First-principles data

TM gives trigonal lanthanum oxytelluride (La₂O₂Te) in P-3m1, trigonal a calculated band gap of 1.08 eV.
DFT (PBEsol) gives Sc2Co2Al in Immm a θD from elastic constants of 386.4 K.
r2SCAN meta-GGA predicts that LaIrCoO6 in P312 has a minimum optical phonon frequency ω_min at the Γ point (imaginary modes negative) of 104.5 1/cm.
DSH predicts that Y4Se3SCl4 in Fmm2 (+2.25% shear strain between [100] and [001]) has a calculated Eg^dir of 4.271 eV.
PET-OMAD-S (machine-learned potential) predicts that monoclinic Sr₄P₃N in Cm, monoclinic (remark: doubtful: the cell and its end members may not have kept one structure) has an E_mix (ref. SrN and SrP, both C2/m) of 7.843 meV/atom.
N12-SX gives rhombohedral Ag₂PbSnCl₆ in R3, rhombohedral an electron band mass of 0.84 m₀.
SCAN predicts that orthorhombic SrMgC₄ in Cmmm, orthorhombic has an electron band mass of 0.50 m₀.
B1WC predicts that monoclinic potassium diiodoaurate (KAuI₂) in C2/m, monoclinic has a calculated Eg^dir of 4.100 eV.
DFT (PBEsol) predicts that cubic trichromium silicide (Cr₃Si) in Fm-3m, cubic (under uniaxial strain of -1.6% in the [001] direction) has a calculated band gap of 0.00 eV. Experiment gives unstrained Cr3Si (A15, Pm-3n) a band gap of 0 eV (metallic, no gap).
vdW-DF-C09 gives PdGeS4 in P2/m (at 4 GPa) a minimum optical phonon frequency ω_min at the Γ point (imaginary modes negative) of 119.1 1/cm.
r2SCAN meta-GGA gives TiVW2 in P4/mmm a calculated band gap of 0.00 eV.
DFT (PBEsol) predicts that tetragonal Ti₄WPd₃ in P4/mmm, tetragonal (remark: without LO-TO splitting) has an ω_max(Γ) of 303 1/cm.